Q: What does B3LYP give for RuIn3 in P42/mnm (on the r2SCAN structure)?
A: The calculated smallest direct gap is 1.40 eV.

Q: What does r2SCAN+D4 give for ReO3-type scandium(III) fluoride?
A: The calculated smallest direct gap is 7.53 eV.